First-principles data

YSb₃ (Pmm2, orthorhombic) / r²SCAN+rVV10 / volume: 30 Å³ per atom
Ba2AuSb (Fm-3m) / r²SCAN+rVV10 / volume: 34 Å³ per atom
Li3CeBi2S6 (C2/m) / r²SCAN / volume: 22 Å³ per atom
TaCo₄Ga₃ (I4/mmm, tetragonal) / r²SCAN / volume: 12 Å³ per atom
NaGdAs₂O₇ (C2, monoclinic) / r²SCAN / volume: 15 Å³ per atom
Sr3LaY2Te6 (C2/m) / r²SCAN+rVV10 / volume: 33 Å³ per atom
Li₃Y₂PuS₆ (C2/m, monoclinic) / r²SCAN / volume: 21 Å³ per atom
K₂BaThSe₄ (P2/m, monoclinic) / r²SCAN+rVV10 / volume: 33 Å³ per atom
Rh₄AuIn₅ (P4/mmm, tetragonal) / r²SCAN / volume: 17 Å³ per atom
Zr₅Al₄ (P6₃/mcm, hexagonal) / r²SCAN / volume: 20 Å³ per atom
FeIn₂TeO₈ (Cmmm, orthorhombic) / r²SCAN+U / volume: 12 Å³ per atom
Pd₂AgAs (P4/mmm, tetragonal) / r²SCAN / volume: 16 Å³ per atom
TlInBr₄ (P2/c, monoclinic) / r²SCAN+rVV10 / volume: 35 Å³ per atom
ordered Y₂PSe₀.₅S₀.₅ (P2/m, monoclinic) / r²SCAN / volume: 23 Å³ per atom
Tl₃BiCl₆ (P4₂/m, tetragonal) / r²SCAN+rVV10 / volume: 29 Å³ per atom
CoTiTeO₆ (P3̄1c, trigonal) / r²SCAN+U / volume: 11 Å³ per atom
La₃ScSi₂ (Immm, orthorhombic) / r²SCAN / volume: 28 Å³ per atom
CsNpWO₆ (Imma, orthorhombic) / r²SCAN / volume: 17 Å³ per atom
ordered In₀.₂Ga₀.₈ (Fmmm, orthorhombic) / r²SCAN / volume: 20 Å³ per atom
La₂RuPt₃Ge₄ (P4̄m2, tetragonal) / r²SCAN / volume: 19 Å³ per atom
Ni6SnGe (P-6m2) / r²SCAN / volume: 12 Å³ per atom
BaZn₃(CO₃)₄ (R32, rhombohedral) / r²SCAN / volume: 11 Å³ per atom
Pd₅Zn₃ (Pbam, orthorhombic) / r²SCAN / volume: 14 Å³ per atom
CaMg₈Cu₄ (I4/mmm, tetragonal) / r²SCAN / volume: 19 Å³ per atom